DFT results

compound	symmetry	case	method	result
Ba2SiSSe3	P2_1/m, monoclinic	phosphorus-for-selenium substitution (site 1 of 2), x_P = 16.7%	HSE	calculated largest energy gap near the Fermi level 1.809 eV; calculated E_LUMO − E_HOMO 0.992 eV; total spin magnetic moment of the cell 1 Bohr magnetons; maximum spin magnetic moment on a single atom 0.405 Bohr magnetons
BaMg2PtAu	I4mm, tetragonal	-	PET-MAD-S 1.6 (machine-learned potential)	Hill-averaged shear modulus GH 23.13 GPa; VRH-averaged elastic modulus E 61.07 GPa; second-order elastic constant C11 83.33 GPa; second-order elastic constant C12 36.02 GPa; second-order elastic constant C13 47.49 GPa; second-order elastic constant C33 81.86 GPa